First-principles data

HSE06 run on hexagonal Au2 La3 Mg3 Pd1 [#189] finished: density of states within about 0.2 eV of the Fermi energy = 0.740 states/eV per atom